crystal, space group, theory, mixing energy relative to Nb3CN2 and Nb3CO2 in the Amm2 structure [meV atom⁻¹]
Nb3CON, No. 44, RPA@r²SCAN, -48.15